[r2SCAN meta-GGA] Tl3Y3WO12 (space group R3), (0001) surface: E_surf = 0.67 J m-2
[r²SCAN+rVV10] Cu3Te3I (space group P-421m), no spin: V/N = 26.1 Å³ per atom